## pseudowollastonite (CaSiO₃) in C2/c, N on the O site, at (0.11, 0.33, 0.12), Wyckoff 8f, defect E_form minimized over allowed chemical potentials
r²SCAN with HSE06 band edges results
remark: further charges may be stable
formation energy (E_F = E_g/2): 1.42 eV

## Al₃BC₃ in P6₃cm, Si on the Al site, Wyck. 2a, frac. coords. 0 0 0, most defect-favoring growth limit
r²SCAN with HSE06 band edges results
formation energy (E_F = E_g/2): 0.64 eV

## carlfriesite (CaTe₃O₈), Cl on the O site, at (0.1, 0.24, 0.12), Wyckoff 8f, defect E_form minimized over allowed chemical potentials
r²SCAN with HSE06 band edges results
formation energy (E_F = E_g/2): 1.93 eV

## CdBeSe₂ in Pna2₁, Er on the Cd site, in the growth environment that most promotes this defect
r²SCAN with HSE06 band edges results
remark: further charges may be stable
formation energy (E_F = E_g/2): 1.02 eV